Computed values

Q: What does r2SCAN give for Ta₅NbW₆ in Immm, No. 71?
A: The shear elastic modulus is 73.0 GPa, the E-modulus is 200 GPa, the Poisson ratio (ν) is 0.37, the calculated density is 17.3 g/cc, the bulk modulus of elasticity is 254 GPa and the universal anisotropy is 0.16.

Task: estimate the r2SCAN result for Pt₅CuZn₄ in P4/mmm, No. 123.
Answer: shear elastic modulus 68.2 GPa, E-modulus 184 GPa, Poisson ratio (ν) 0.35, calculated density 15.4 g/cc, bulk modulus of elasticity 200 GPa and universal anisotropy 1.2

Task: estimate the r2SCAN result for Sc₂AgAl₃ in Fmmm, No. 69.
Answer: shear elastic modulus 62.2 GPa, E-modulus 152 GPa, Poisson ratio (ν) 0.22, calculated density 4.16 g/cc, bulk modulus of elasticity 88.4 GPa and universal anisotropy 0.20

Q: What does r2SCAN+rVV10 give for C₁₁H₉FN₂O₂ in P1̄, No. 2?
A: The shear elastic modulus is 7.3 GPa, the E-modulus is 19.0 GPa, the Poisson ratio (ν) is 0.30, the calculated density is 1.58 g/cc, the bulk modulus of elasticity is 15.2 GPa and the universal anisotropy is 3.0.

Task: estimate the r2SCAN result for Mn₂Co₃IrAl₂ in P4̄m2, No. 115.
Answer: shear elastic modulus 118 GPa, E-modulus 296 GPa, Poisson ratio (ν) 0.26, calculated density 9.20 g/cc, bulk modulus of elasticity 202 GPa and universal anisotropy 0.80

Q: What does r2SCAN give for Ca₄PdAu₃ in Pmm2, No. 25?
A: The shear elastic modulus is 22.3 GPa, the E-modulus is 58.8 GPa, the Poisson ratio (ν) is 0.32, the calculated density is 7.19 g/cc, the bulk modulus of elasticity is 52.5 GPa and the universal anisotropy is 0.43.

Task: estimate the r2SCAN result for Ti₃GeN₂ in P6₃/mmc, No. 194.
Answer: shear elastic modulus 125 GPa, E-modulus 312 GPa, Poisson ratio (ν) 0.25, calculated density 5.83 g/cc, bulk modulus of elasticity 210 GPa and universal anisotropy 0.09

Q: What does r2SCAN give for ScRhCuAu in Pmmm, No. 47?
A: The shear elastic modulus is 68.9 GPa, the E-modulus is 181 GPa, the Poisson ratio (ν) is 0.31, the calculated density is 11.1 g/cc, the bulk modulus of elasticity is 161 GPa and the universal anisotropy is 0.33.

Task: estimate the r2SCAN result for CaNiPtGe2 in I-4m2.
Answer: shear elastic modulus 29.8 GPa, E-modulus 81.4 GPa, Poisson ratio (ν) 0.37, calculated density 8.26 g/cc, bulk modulus of elasticity 101 GPa and universal anisotropy 2.8

Q: What does r2SCAN give for CaMg₂Pd₂ in P4/mbm, No. 127?
A: The shear elastic modulus is 26.0 GPa, the E-modulus is 69.3 GPa, the Poisson ratio (ν) is 0.33, the calculated density is 5.25 g/cc, the bulk modulus of elasticity is 68.1 GPa and the universal anisotropy is 0.25.

Q: What does r2SCAN give for Sc₂CuAu₃ in P4mm, No. 99?
A: The shear elastic modulus is 50.9 GPa, the E-modulus is 135 GPa, the Poisson ratio (ν) is 0.32, the calculated density is 11.8 g/cc, the bulk modulus of elasticity is 126 GPa and the universal anisotropy is 1.1.

Q: What does r2SCAN+rVV10 give for Ba₂Ca₂P₂S in I4/mmm, No. 139?
A: The shear elastic modulus is 18.4 GPa, the E-modulus is 48.5 GPa, the Poisson ratio (ν) is 0.32, the calculated density is 3.45 g/cc, the bulk modulus of elasticity is 44.1 GPa and the universal anisotropy is 7.3.